First-principles data

Q: What does B2GP-PLYP-D3(BJ)//ωB97X-D3(BJ) give for the gas-phase ion-pair formation e⁻ + Co(EtCp)H → Co(EtCp)⁺ + H⁻ + e⁻ (remark: not checked against measurements)?
A: The thermochemical threshold energy at 0 K is 9.00 eV.